Computed values

- α-cristobalite SiO2(101) surface with 4.9 single silanol groups per nm², surface O atom (bonded to Si, and to Sb of the adsorbate; 0.4 Å below the adsorbate-free surface's top heavy atom) beside the adsorbed product of the step O-H* + Sb(NMe2)3 → O-Sb(NMe2)2* + HNMe2, surface coverage 0.61 nm⁻²: r2SCAN ΔSCF on r2SCAN+rVV10 geometries (remark: its lab check passed, but had no case like this; the product may have lower forms; less sure, as electrons probably drifted into a level that the hole pulls down) O 1s core-level binding energy (CLBE, from the surface's pre-adsorption vacuum level, aligned to one measured peak) 536.89 eV, O 1s binding energy shift relative to the substrate peak -1.08 eV, O 1s core-level shift from the substrate line (final-state part only) -0.74 eV
- (2×1)-reconstructed Si(100) surface with each dimer atom capped by one H, O atom (in Cl2OV; bonded to V) of the adsorbed product of the step Si-H* + VOCl3 → Si-VOCl2* + HCl, surface coverage 0.85 nm⁻²: PBEsol ΔSCF on r2SCAN+rVV10 geometries (remark: its lab check passed, but had no case like this; the product may have lower forms; less sure, as electrons probably drifted into a level that the hole pulls down) O 1s core-level binding energy (CLBE, from the surface's pre-adsorption vacuum level, aligned to one measured peak) 535.43 eV
- fluorinated (001) surface of monoclinic HfO2 with a bridging F coverage of 7.6 nm⁻², surface O atom (bonded to 2 Hf, and to Cl of the adsorbate; 0.2 Å below the adsorbate-free surface's top heavy atom) beside reacted ClF3 (split into ClF2 (on O) and F (on Hf)), surface coverage 0.95 nm⁻²: r2SCAN ΔSCF on r2SCAN+rVV10 geometries (remark: its lab check passed, but had no case like this; one of several forms of this termination; the surface is metastable, as it has a lower form; other products may be lower) O 1s core-level binding energy (CLBE, from the surface's pre-adsorption vacuum level, aligned to one measured peak) 537.01 eV, O 1s binding energy shift relative to the substrate peak 0.58 eV, O 1s BE shift from the substrate line (initial-state part only) 0.53 eV, O 1s core-level shift from the substrate line (final-state part only) 0.05 eV
- amorphous Ta2O5 with 4.7 OH per nm², surface O atom (bonded to Ta, and to Hf of the adsorbate; level with the adsorbate-free surface's top heavy atom) beside the adsorbed product of the step O-H* + O-Hf(NEtMe)3* → (O)2Hf(NEtMe)2* + HNEtMe (earlier: Hf(NEtMe)4 binds at O-H and loses NEtMe as HNEtMe), coverage 0.79 per nm²: HSE06 ΔSCF on r2SCAN+rVV10 geometries (remark: its lab check passed, but had no case like this; one small patch, and a learned potential made the glass; the surface is metastable, as it has a lower form; the product may have lower forms) O 1s core-level binding energy (CLBE, from the surface's pre-adsorption vacuum level, aligned to one measured peak) 534.73 eV, O 1s binding energy shift relative to the substrate peak -0.58 eV
- hydroxylated bixbyite In2O3(111), with 3.4 bridging OH per nm², surface O atom (bonded to 2 In, and to Hf of the adsorbate; 0.4 Å below the adsorbate-free surface's top heavy atom) beside reacted Hf(NMe2)4 (turned into C8H25HfN4 (with H from the slab, on In and O)), coverage 0.56 per nm²: HSE06 ΔSCF on r2SCAN+rVV10 geometries (remark: its lab check passed, but had no case like this; other products may be lower) O 1s core-level binding energy (CLBE, from the surface's pre-adsorption vacuum level, aligned to one measured peak) 533.74 eV, O 1s binding energy shift relative to the substrate peak -0.08 eV
- monoclinic ZrO2(010) between TiN(001) electrodes with 5.5 more O per nm², added O atom (bonded to 3 Zr at 2.08 to 2.10 Å; 4.3 Å into the monoclinic ZrO2(010) from the electrode's outer plane) at interstitial O (4.3 Å into the monoclinic ZrO2(010) from the electrode's outer plane) in a stack: LAK ΔSCF on r2SCAN geometries (remark: atoms' shifts narrowly missed their lab check; one small model of the interface; includes a wider rearrangement of the stack; the oxide's binding energies are probably too high) O 1s CEBE (zero at EF, scale calibrated to one measured line) 530.46 eV
- (0001)-oriented α-Al2O3 with its surface hydroxylated to 15.3 bridging OH per nm², surface O atom (bonded to H and 2 Al, and to Zn of the adsorbate; 0.1 Å above the adsorbate-free surface's top heavy atom) beside the adsorbed product of the step O-H* + O-ZnEt* → (O)2Zn* + C2H6 (earlier: ZnEt2 binds at O-H and loses Et as C2H6), surface coverage 0.73 nm⁻²: PBEsol ΔSCF on r2SCAN+rVV10 geometries (remark: its lab check passed, but had no case like this; the product may have lower forms) O 1s core-level binding energy (CLBE, from the surface's pre-adsorption vacuum level, aligned to one measured peak) 536.98 eV, O 1s binding energy shift relative to the substrate peak 2.64 eV
- clean AlN(10-10), O atom (bonded to C, and to Al of the surface) of intact adsorbed hexafluoroacetylacetone (enol), surface coverage 1.08 nm⁻²: r2SCAN ΔSCF on r2SCAN+rVV10 geometries (remark: its lab check passed, but had no case like this; at best metastable, as a reacted form is lower) O 1s core-level binding energy (CLBE, from the surface's pre-adsorption vacuum level, aligned to one measured peak) 536.82 eV